First-principles data

Fe2Pt5 (No. 15) was studied in r²SCAN, where its shear modulus equals 68 GPa and its Young's modulus equals 185 GPa.
Ni3ZnGaAl (No. 156) was studied in r²SCAN, where its density equals 7.97 g/cm³, its energy above competing phases equals 11 meV/atom, its cohesive energy equals 4.08 eV/atom and its states at Fermi level equals 0.47 per eV per atom.